DFT results

Task: estimate the HSE06 hybrid DFT result for orthorhombic La₂TiO₅.
Answer: heat of formation -3.54 eV atom⁻¹

Task: estimate the r2SCAN, against HSE06's band edges result for the Hᵢ defect in orthorhombic NaSn₂I₅ [Pbam] (remark: relaxed again to an a axis 9% longer than its try's).
Answer: donor depth below E_c 1.17 eV, acceptor ionization energy ΔE_A from the valence band edge 1.27 eV, trap depth of the deepest defect level, relative to the nearest band edge 1.17 eV and formation energy of interstitial H⁺ with the Fermi level at the valence band maximum 0.32 eV